- monoclinic Fe4Li5Na3O12 (C2), element: Fe: r²SCAN, calibrated isomer shift of ⁵⁷Fe 0.10 mm/s
- triclinic Fe9O10 (P-1), element: Fe: r²SCAN, calibrated isomer shift of ⁵⁷Fe 0.89 mm/s
- monoclinic Fe3H2O5 (P2_1/m), element: Fe: r²SCAN, calibrated isomer shift of ⁵⁷Fe 0.65 mm/s
- Li2FeO3 (C2), element: Fe: r²SCAN, calibrated isomer shift of ⁵⁷Fe 0.08 mm/s
- trigonal Fe2O6Si (P312), element: Fe: r²SCAN, calibrated isomer shift of ⁵⁷Fe 0.13 mm/s
- monoclinic FeO6Y2Zn (P2_1/c), element: Fe: r²SCAN, calibrated isomer shift of ⁵⁷Fe 0.09 mm/s
- cubic F3Fe (Im-3), element: Fe: r²SCAN, calibrated isomer shift of ⁵⁷Fe 0.59 mm/s